Calculated properties

formula  symmetry  functional  bulk modulus [GPa]
KAlSeTe  I212121  HSE  22
InAuZrTe3  Cmcm  GGA-PBEsol  36
Ru2PtNiAl4  P4mm  GGA-PBEsol  202
TaCo4Al3  I4/mmm  GGA-PBEsol  203